Calculated properties

1. monoclinic C₁₂H₈FeN₁₀ in C2/m, No. 12: hybrid DFT (HSE06) calculated band gap 2.90 eV
2. tetragonal Sc-Hf-Ni compound Sc₃HfNi₄ in I4/mmm, No. 139: DFT (r2SCAN) wavelength (dip in reflectance) 570 nm, reflectance (dip in reflectance) 34 %
3. monoclinic sodium cobalt bromide (Na₄CoBr₆) in Cc, No. 9: r2SCAN+U+rVV10 electrons per atom (filled shells, Co 3d) 7.3, band centre from the valence band top (filled shells, Co 3d) -2.94 eV, electrons per atom (filled shells, Br 4p) 5.7, band centre from the valence band top (filled shells, Br 4p) -1.14 eV
4. tetragonal actinium iron cobalt boride (AcFeCoB₂) in I4̄m2, No. 119: DFT (r2SCAN) volume 14.3 Å³/atom
5. orthorhombic CaAmO₄B in Pnma, No. 62: DFT (r2SCAN) sizes of spin moments (with spin-orbit coupling, Am) 5.17 μB, net spin moment (with spin-orbit coupling) 5.84 μB per formula unit
6. VCrGa in C2/m: DFT (r2SCAN) resistivity times mean free path along worst axis 27.1 ×10⁻¹⁶ Ω m²
7. tetragonal Ca-V-Ir compound CaV₂Ir₂ in I4/mmm, No. 139: DFT (r2SCAN) electrons per atom (filled shells, V 3d) 3.9, band centre from the Fermi level (filled shells, V 3d) -2.40 eV, electrons per atom (filled shells, Ir 5d) 8.0, band centre from the Fermi level (filled shells, Ir 5d) -3.63 eV
8. monoclinic Mn-Ga-Al compound Mn₄GaAl₅ in C2/m, No. 12: DFT (r2SCAN) volume 15.1 Å³/atom